{"formula": "Al4SiW2", "sg": "C2/m", "xc": "DFT (r2SCAN)", "mass per unit volume [g/cm3]": 8.23, "E_coh [eV atom⁻¹]": 5.16, "DOS(EF) [per eV per atom]": 0.039}